{"formula": "BaGaF5", "sg": "P212121", "xc": "DFT (r2SCAN)", "formation energy from the elements [eV/atom]": -3.53}
{"formula": "NbCoB3", "sg": "Cmcm", "xc": "DFT (r2SCAN)", "K0 [GPa]": 302}